Simulation summary

| Crystal | Symmetry | Case | Method | Remark | Result |
|---|---|---|---|---|---|
| W_Si point defect near the interface of SiO2 on Si3N4 | - | 1.2 Å into the amorphous SiO2 from interface 2, at a site bonded to 1 N + 3 O | TASK | one site in one model; includes a wider rearrangement of the stack; not converged with the cell's size; the same calculation in HSE06 missed its lab check | thermodynamic transition level ε(0/-2) relative to the valence band maximum of amorphous Si3N4 3.22 eV |
| theta-TaN | P-6m2 | P on N's site next to a vacancy of N, in the lowest form on its migration path | PBEsol | a rival form or path lies close; a doubtful electronic state; not checked against measurements | lowest principal value of the force dipole tensor (positive when it dilates the crystal) 22.4 eV; intermediate principal elastic dipole component (sign convention: positive = expansive) 22.4 eV; largest eigenvalue of the defect force-dipole tensor (positive when the defect expands the lattice) 23.5 eV |
| monoclinic HfO2 | P21/c | Mg on Hf's site next to Y on Hf's site, charge 0, spin 1/2, about C1 symmetry, nucleus: Y with 7 O at 2.16 to 2.39 Å, part of the defect, 3.23 Å from the atom with the most spin | DD-PBE0 on HSE06 geometries | - | Voronoi atomic spin population ρ 0.003 electrons |
| Ni(iPr-dad)2 adsorbed on Al/Ni-terminated NiAl(110) precovered with 1.8 CH3CH(CH2)CH3 per nm² | - | 1.64 nm² cell, iPr-dad: 1,4-diisopropyl-1,4-diazabutadiene | rev-vdW-DF2 | - | net QTAIM charge on the adsorbate 0.11 e; ΔΦ_ads -0.66 eV; harmonic ν_max of the adsorbate 3097 1/cm |
| Ge(111) whose top-layer Ge atoms each carry one Br | - | etch step F2(g) → 2 F (together on the site's own Ge), with the surface's Ge-Ge (the named bond) and Ge-Ge (the named bond) parted, which frees GeBr2F2 (the first reaction of F2 near the Ge-Ge back bond of (*Ge)2GeBr2; once the site has reacted with 1 Br2), 1.25 nm² cell | HSE06-D3(BJ)//r2SCAN+rVV10 | not checked against measurements; an adsorbed atom starts beneath the surface; includes the strain of a crowded layer | energy change from the separated reactants to the product -8.00 eV |
| clean Al(111) surface | - | surface Al atom (bonded to 8 Al, and to Co of the adsorbate; 0.1 Å below the adsorbate-free surface's top heavy atom; one of 2 alike) beside the adsorbed product of the step CoCp2 → Co(C5H5)* + C5H5*, coverage 0.91 per nm² | RPBE ΔSCF on r2SCAN+rVV10 geometries | its lab check passed, but had no case like this; the product may have lower forms | Al 2p3/2 core-level binding energy relative to E_F (calibrated against one experimental peak) 72.33 eV; E_B(Al 2p3/2) − E_B(substrate Al 2p3/2) -0.31 eV |
| wurtzite OZn | P6_3mc | Mg-vacancy pair (Mg_{Zn}–V_{O}), net spin 1 μB at charge +1 and 0 μB at charge 0 | HISS | one charge is never the lowest (negative U); the pair isn't bound at some charges | mass-weighted atomic displacement between the relaxed +1 and 0 charge states 5.21 amu^½ Å; maximum displacement of any atom between the q = +1 and q = 0 geometries 0.34 Å |
| aqueous Si-Cl bond hydrolysis in the halogen-etched Si model cluster Si(SiH3)3-Cl | - | 2 further explicit waters, in pure water, associative path | ωB97M-V/C-PCM//B3LYP-D4 | this method missed its lab check; the change with temperature is unreliable | per-bond log10 TST rate (rate in s⁻¹) in water alone at T = 80 °C 6.6; per-bond log10 TST rate (rate in s⁻¹) in water alone at T = 160 °C 6.1 |